Crystal & Space group & Functional & Result \\
\hline
orthorhombic La$_{3}$Rh$_{2}$Si$_{4}$Zn$_{2}$ & Immm, orthorhombic & r²SCAN & average net Bader charge per La atom 1.47 e; average net Bader charge per Rh atom -0.93 e; average net Bader charge per Zn atom -0.46 e; average net Bader charge per Si atom -0.41 e \\
monoclinic Ag$_{3}$InSr & Cm, monoclinic & r²SCAN & average net Bader charge per Sr atom 1.42 e; average net Bader charge per Ag atom -0.47 e; average net Bader charge per In atom -0.01 e \\
monoclinic Cu$_{4}$GaZn$_{5}$ & C2/m, monoclinic & r²SCAN & average net Bader charge per Cu atom -0.20 e; average net Bader charge per Zn atom 0.12 e; average net Bader charge per Ga atom 0.20 e \\
hexagonal Ca$_{2}$Ge$_{3}$La$_{3}$ & P6$_{3}$/mcm, hexagonal & r²SCAN & average net Bader charge per Ca atom 1.31 e; average net Bader charge per La atom 1.27 e; average net Bader charge per Ge atom -2.13 e \\
HfRuIn5 & P4/mmm & r²SCAN & average net Bader charge per Hf atom 1.22 e; average net Bader charge per Ru atom -0.87 e; average net Bader charge per In atom -0.07 e \\
tetragonal AgBaFPo & P4/nmm, tetragonal & r²SCAN+rVV10 & average net Bader charge per Ba atom 1.55 e; average net Bader charge per Ag atom 0.07 e; average net Bader charge per Po atom -0.74 e; average net Bader charge per F atom -0.87 e \\
orthorhombic BCr$_{2}$ & - & r²SCAN & average net Bader charge per Cr atom 0.56 e; average net Bader charge per B atom -1.11 e \\
monoclinic CrRh$_{4}$Ru & C2/m, monoclinic & r²SCAN & average net Bader charge per Cr atom 1.00 e; average net Bader charge per Ru atom 0.05 e; average net Bader charge per Rh atom -0.26 e \\
La2ScSnC & P4/mmm & r²SCAN & average net Bader charge per La atom 1.37 e; average net Bader charge per Sc atom 1.46 e; average net Bader charge per Sn atom -2.01 e; average net Bader charge per C atom -2.18 e \\
monoclinic Au$_{6}$In$_{2}$Pd & C2/m, monoclinic & r²SCAN & average net Bader charge per Pd atom -0.21 e; average net Bader charge per Au atom -0.26 e; average net Bader charge per In atom 0.89 e \\
orthorhombic ordered Sr$_{1.5}$Ca$_{0.5}$MnTiO$_{6}$ & Cmm2, orthorhombic & r²SCAN+U & average net Bader charge per Sr atom 1.62 e; average net Bader charge per Ca atom 1.64 e; average net Bader charge per Mn atom 2.03 e; average net Bader charge per Ti atom 2.37 e; average net Bader charge per O atom -1.28 e \\
Pt5Cu7 & C222 & r²SCAN & average net Bader charge per Pt atom -0.40 e; average net Bader charge per Cu atom 0.29 e \\
monoclinic N$_{3}$O$_{9}$Sc & P2$_{1}$/c, monoclinic & r²SCAN+rVV10 & average net Bader charge per Sc atom 2.16 e; average net Bader charge per N atom 0.91 e; average net Bader charge per O atom -0.54 e \\
orthorhombic BiIn$_{2}$S$_{4}$ & Imma, orthorhombic & r²SCAN+rVV10 & average net Bader charge per Bi atom 1.38 e; average net Bader charge per In atom 1.23 e; average net Bader charge per S atom -0.96 e \\
monoclinic C$_{18}$H$_{4}$N$_{2}$O$_{4}$ & P2$_{1}$/c, monoclinic & r²SCAN+rVV10 & average net Bader charge per C atom 0.36 e; average net Bader charge per H atom 0.15 e; average net Bader charge per O atom -1.15 e; average net Bader charge per N atom -1.27 e \\
triclinic CoEu$_{2}$O$_{14}$S$_{2}$Te$_{2}$ & P$\bar{1}$, triclinic & r²SCAN+U & average net Bader charge per Eu atom 2.17 e; average net Bader charge per Co atom 1.50 e; average net Bader charge per Te atom 2.40 e; average net Bader charge per S atom 4.09 e; average net Bader charge per O atom -1.34 e \\
tetragonal AgMgSn$_{2}$Sr & I$\bar{4}$m2, tetragonal & r²SCAN & average net Bader charge per Sr atom 1.41 e; average net Bader charge per Mg atom 1.50 e; average net Bader charge per Ag atom -0.55 e; average net Bader charge per Sn atom -1.18 e \\
tetragonal SnTaZr & P4/nmm, tetragonal & r²SCAN & average net Bader charge per Zr atom 1.28 e; average net Bader charge per Ta atom 0.26 e; average net Bader charge per Sn atom -1.54 e \\
hexagonal Ga$_{2}$Ni$_{3}$Yb & P6/mmm, hexagonal & r²SCAN & average net Bader charge per Yb atom 1.41 e; average net Bader charge per Ni atom -0.49 e; average net Bader charge per Ga atom 0.04 e \\
triclinic As$_{3}$Tc$_{2}$ & P$\bar{1}$, triclinic & r²SCAN & average net Bader charge per Tc atom 0.32 e; average net Bader charge per As atom -0.21 e \\
WMoRh4 & C2/m & r²SCAN & average net Bader charge per W atom 0.92 e; average net Bader charge per Mo atom 0.85 e; average net Bader charge per Rh atom -0.44 e \\
Rb2Cu2PdBr6 & C2/m & r²SCAN+rVV10 & average net Bader charge per Rb atom 0.85 e; average net Bader charge per Cu atom 0.53 e; average net Bader charge per Pd atom 0.36 e; average net Bader charge per Br atom -0.52 e \\
triclinic C$_{20}$H$_{18}$Cl$_{4}$N$_{8}$Pd$_{2}$ & P$\bar{1}$, triclinic & r²SCAN+rVV10 & average net Bader charge per Pd atom 0.78 e; average net Bader charge per C atom 0.24 e; average net Bader charge per N atom -0.81 e; average net Bader charge per H atom 0.13 e; average net Bader charge per Cl atom -0.56 e \\
trigonal Ca$_{2}$Cl$_{9}$Cs$_{3}$Mg & P$\bar{3}$m1, trigonal & r²SCAN+rVV10 & average net Bader charge per Cs atom 0.88 e; average net Bader charge per Ca atom 1.59 e; average net Bader charge per Mg atom 1.75 e; average net Bader charge per Cl atom -0.84 e \\
tetragonal Ca$_{2}$Ga$_{2}$MgPd$_{5}$ & P4/mbm, tetragonal & r²SCAN & average net Bader charge per Ca atom 1.38 e; average net Bader charge per Mg atom 1.54 e; average net Bader charge per Pd atom -0.96 e; average net Bader charge per Ga atom 0.24 e \\
tetragonal Ga$_{2}$MnPd$_{9}$ & P4/mmm, tetragonal & r²SCAN & average net Bader charge per Mn atom 0.97 e; average net Bader charge per Pd atom -0.26 e; average net Bader charge per Ga atom 0.69 e \\
trigonal As$_{2}$BaO$_{6}$ & P$\bar{3}$1m, trigonal & r²SCAN & average net Bader charge per Ba atom 1.71 e; average net Bader charge per As atom 2.86 e; average net Bader charge per O atom -1.24 e \\
ScIrPtSn & F-43m & r²SCAN & average net Bader charge per Sc atom 1.65 e; average net Bader charge per Ir atom -1.29 e; average net Bader charge per Pt atom -1.13 e; average net Bader charge per Sn atom 0.77 e \\
C6H8Cl2N4S2 & P21/c & r²SCAN+rVV10 & average net Bader charge per C atom 0.45 e; average net Bader charge per H atom 0.41 e; average net Bader charge per N atom -1.33 e; average net Bader charge per S atom 0.42 e; average net Bader charge per Cl atom -0.76 e \\
monoclinic C$_{10}$H$_{18}$O$_{6}$Zn & P2$_{1}$/c, monoclinic & r²SCAN+rVV10 & average net Bader charge per Zn atom 1.46 e; average net Bader charge per H atom 0.17 e; average net Bader charge per C atom 0.29 e; average net Bader charge per O atom -1.25 e \\
monoclinic NaO$_{6}$P$_{2}$Tl & C2/c, monoclinic & r²SCAN & average net Bader charge per Na atom 0.92 e; average net Bader charge per Tl atom 0.85 e; average net Bader charge per P atom 3.83 e; average net Bader charge per O atom -1.57 e \\
orthorhombic Br$_{2}$GeSe & Pnna, orthorhombic & r²SCAN+rVV10 & average net Bader charge per Ge atom 1.27 e; average net Bader charge per Se atom -0.45 e; average net Bader charge per Br atom -0.41 e \\